Calculated properties

compound; symmetry; system; method; remark; result; measured
monoclinic Cu4SnSiO8; P2/m; under biaxial strain of +3% in the (001) plane; DFT (PBE); doubtful: the average over energy may be far from the value at the Fermi level itself, and can even change the other way; density of electronic states g(E) within roughly 0.4 eV on either side of the Fermi level 0.573 states/eV per atom; -
hexagonal CrSi2; P6422; uniaxially strained by +2.4% along [0001]; GW (G0W0@PBE); -; theoretical E_g 0.52 eV; unstrained CrSi2 (C40 hexagonal, P6222): band gap = 0.35 eV (indirect)
cubic LiCdPtSn; F-43m; lattice fixed to that of LiMgPtSn; WC+SOC; -; "density of electronic states g(E) within roughly 0.2 eV on either side of the Fermi level 0.259 states/eV per atom; mean Fermi speed 9.498 10⁵ m/s"; -
orthorhombic In2TaVO8; Amm2; uniaxially strained by +1.2% along [010]; DFT (PBEsol); -; "distance from tantalum to the furthest atom in its first coordination sphere 1.901 angstrom; average lateral strain -0.572 %"; -
perovskite BaSnO3; -; +1.5% axial strain along [110] at fixed cross-section; rigid-ion Morse (force field); without LO-TO splitting; highest Γ-point phonon frequency 659 cm⁻¹; BaSnO3 (cubic perovskite, Pm-3m): highest zone-centre phonon = 723 cm⁻¹ (single crystal, LO3 mode, flux-grown, far-IR spectroscopy)
monoclinic LuScSi2O7; C2; -; DFT-LDA; -; theoretical E_g 4.51 eV; -
monoclinic TiNbN2; C2/m; -; DFT-LDA; -; bulk modulus B_0 334 GPa; -
orthorhombic VZr2NbSi4; Pmmm; -; PET-MAD-S 1.6 (machine-learned potential); -; volume 16.3 Å³/atom; -